* c-Si, B$_{\mathrm{Si}}$-S$_{\mathrm{Si}}$ complex, charge 0, C3v symmetry, atom: the defect's B, with 3 Si as neighbours: r2SCAN ω$_{E}$ (stiffest axis, all other atoms clamped) 644 cm⁻¹, ν̃_E (intermediate-stiffness axis, all other atoms fixed) 634 cm⁻¹, lowest vibrational wavenumber from the single-atom partial Hessian (all other atoms frozen) 314 cm⁻¹
* quartz (SiO$_{2}$) (P3$_{2}$21), F$_{\mathrm{i}}$ defect, charge -1, C1 symmetry, atom: the defect's F, with 1 Si as neighbours: HSE06 at r2SCAN's lattice ω$_{E}$ (stiffest axis, all other atoms clamped) 543 cm⁻¹
* θ-Al$_{2}$O$_{3}$, N$_{\mathrm{O}}$-Vac$_{\mathrm{Al}}$ complex, charge +3, at a 3-fold site of O, Cs symmetry, atom: the defect's N, with 3 O as neighbours: r2SCAN ω$_{E}$ (stiffest axis, all other atoms clamped) 980 cm⁻¹, ν̃_E (intermediate-stiffness axis, all other atoms fixed) 899 cm⁻¹, lowest vibrational wavenumber from the single-atom partial Hessian (all other atoms frozen) 583 cm⁻¹
* 4H-SiC, C$_{\mathrm{Si}}$-O$_{\mathrm{C}}$ complex, 4H polytype, charge +2, Cs symmetry, atom: the defect's O, with 3 Si as neighbours: r2SCAN ω$_{E}$ (stiffest axis, all other atoms clamped) 519 cm⁻¹, ν̃_E (intermediate-stiffness axis, all other atoms fixed) 504 cm⁻¹, lowest vibrational wavenumber from the single-atom partial Hessian (all other atoms frozen) 407 cm⁻¹
* wurtzite AlN (P63mc), vacancy of Al next to interstitial H, charge 0, Cs symmetry, atom: the defect's H, with 1 N as neighbours: r2SCAN (remark: the ground state's spin is unsure) ω$_{E}$ (stiffest axis, all other atoms clamped) 3238 cm⁻¹, ν̃_E (intermediate-stiffness axis, all other atoms fixed) 920 cm⁻¹, lowest vibrational wavenumber from the single-atom partial Hessian (all other atoms frozen) 917 cm⁻¹
* HfZrO4 (Pc), interstitial N, polar orthorhombic phase, Hf and Zr in alternate (001) planes, charge +3, C1 symmetry, atom: the defect's N, with 3 O, 2 Hf and 1 Zr as neighbours: r2SCAN ω$_{E}$ (stiffest axis, all other atoms clamped) 922 cm⁻¹, ν̃_E (intermediate-stiffness axis, all other atoms fixed) 673 cm⁻¹, lowest vibrational wavenumber from the single-atom partial Hessian (all other atoms frozen) 629 cm⁻¹
* zinc blende SiGe, B$_{\mathrm{i}}$ defect, an ordered alloy, charge -1, Cs symmetry, atom: the defect's B, with 3 Si and 1 Ge as neighbours: r2SCAN (remark: the defect has a further local mode, which wasn't calculated; may depend on the cell's size and k-points) ω$_{E}$ (stiffest axis, all other atoms clamped) 634 cm⁻¹, ν̃_E (intermediate-stiffness axis, all other atoms fixed) 601 cm⁻¹, lowest vibrational wavenumber from the single-atom partial Hessian (all other atoms frozen) 481 cm⁻¹
* zinc blende GaAs (F$\bar{4}$3m), O$_{\mathrm{i}}$ defect, charge 0, C1 symmetry, atom: the defect's O, with 1 As and 1 Ga as neighbours: r2SCAN ω$_{E}$ (stiffest axis, all other atoms clamped) 805 cm⁻¹, ν̃_E (intermediate-stiffness axis, all other atoms fixed) 343 cm⁻¹, lowest vibrational wavenumber from the single-atom partial Hessian (all other atoms frozen) 88 cm⁻¹
* h-BN (P63/mmc), C on B's site next to interstitial H, at the measured lattice, charge 0, C3v symmetry, atom: the defect's H, with 1 C as neighbours: r2SCAN ω$_{E}$ (stiffest axis, all other atoms clamped) 2997 cm⁻¹, ν̃_E (intermediate-stiffness axis, all other atoms fixed) 1346 cm⁻¹, lowest vibrational wavenumber from the single-atom partial Hessian (all other atoms frozen) 1343 cm⁻¹
* bixbyite In$_{2}$O$_{3}$, F$_{\mathrm{i}}$-H$_{\mathrm{i}}$ complex, charge 0, C1 symmetry, atom: the defect's H, with 1 O as neighbours: r2SCAN ω$_{E}$ (stiffest axis, all other atoms clamped) 3358 cm⁻¹, ν̃_E (intermediate-stiffness axis, all other atoms fixed) 956 cm⁻¹, lowest vibrational wavenumber from the single-atom partial Hessian (all other atoms frozen) 923 cm⁻¹
* monoclinic HfO2 (P21/c), Si on Hf's site next to a vacancy of O, charge -1, at a 3-fold site of O, C1 symmetry, atom: the defect's Si, with 2 O and 1 Hf as neighbours: RPBE at r2SCAN's lattice ω$_{E}$ (stiffest axis, all other atoms clamped) 449 cm⁻¹
* diamond-cubic Ge, H$_{\mathrm{i}}$-H$_{\mathrm{i}}$ complex, at the measured lattice, charge 0, Cs symmetry, atom: one of the defect's two H, with 1 H as neighbours: r2SCAN (remark: the cell may be too small) ω$_{E}$ (stiffest axis, all other atoms clamped) 2899 cm⁻¹, ν̃_E (intermediate-stiffness axis, all other atoms fixed) 564 cm⁻¹, lowest vibrational wavenumber from the single-atom partial Hessian (all other atoms frozen) 447 cm⁻¹
* orthorhombic Si$_{2}$N$_{2}$O (Cmc2$_{1}$), C$_{\mathrm{N}}$-C$_{\mathrm{N}}$ complex, charge +2, C1 symmetry, atom: one of the defect's two C, with 1 C and 3 Si as neighbours: r2SCAN (remark: the structure may be metastable in r2SCAN) ω$_{E}$ (stiffest axis, all other atoms clamped) 981 cm⁻¹, ν̃_E (intermediate-stiffness axis, all other atoms fixed) 731 cm⁻¹, lowest vibrational wavenumber from the single-atom partial Hessian (all other atoms frozen) 511 cm⁻¹
* monoclinic ZrO$_{2}$, O$_{\mathrm{i}}$ defect, charge 0, at a 3-fold site of O, C1 symmetry, atom: the defect's O, with 1 O and 3 Zr as neighbours: r2SCAN ω$_{E}$ (stiffest axis, all other atoms clamped) 680 cm⁻¹, ν̃_E (intermediate-stiffness axis, all other atoms fixed) 410 cm⁻¹, lowest vibrational wavenumber from the single-atom partial Hessian (all other atoms frozen) 283 cm⁻¹
* β-Si$_{3}$N$_{4}$, Hf$_{\mathrm{Si}}$-O$_{\mathrm{N}}$ complex, charge -3, C1 but nearly Cs symmetry, atom: the defect's O, with 1 Si and 1 Hf as neighbours: r2SCAN ω$_{E}$ (stiffest axis, all other atoms clamped) 821 cm⁻¹, ν̃_E (intermediate-stiffness axis, all other atoms fixed) 485 cm⁻¹, lowest vibrational wavenumber from the single-atom partial Hessian (all other atoms frozen) 292 cm⁻¹
* B3 AlAs, H$_{\mathrm{i}}$ defect, charge -1, C2v symmetry, atom: the defect's H, with 2 Al as neighbours: r2SCAN (remark: the cell may be too small) ω$_{E}$ (stiffest axis, all other atoms clamped) 1126 cm⁻¹, ν̃_E (intermediate-stiffness axis, all other atoms fixed) 1020 cm⁻¹, lowest vibrational wavenumber from the single-atom partial Hessian (all other atoms frozen) 795 cm⁻¹